formula & case & method & remark & q(E$_F$ = E$_{VBM}$), Si$_{0.75}$Ge$_{0.25}$ [e] & equilibrium charge state with E$_F$ at the conduction band edge of Si$_{0.75}$Ge$_{0.25}$ [e] \\
\hline
Ge vacancy near the interface of coherently strained Si$_{0.75}$Ge$_{0.25}$ on a Si(001) substrate & 4.9 Å into the Si0.75Ge0.25 from interface 1, at a site bonded to 1 Ge + 3 Si & DFT-HSE06 & one site in one model; shallow levels aren't counted & 0.00 & -2 \\
Si dangling bond (backed by two Ge and one Si) with B in place of the Si near the interface of HfO2/SiO2 on Si0.75Ge0.25(001) strained to Si & 0.6 Å into the Si0.75Ge0.25 from interface 4, the lower (001) face of Si0.75Ge0.25 against SiO2 & HISS & one site in one model; shallow levels aren't counted & 0.00 & -1 \\